DFT results

SCAN predicts that BiPbSbB₂O₇ (R3, rhombohedral) (remark: doubtful: it includes the strain energy of another functional's geometry) has a heat of formation of -1.84 eV atom⁻¹.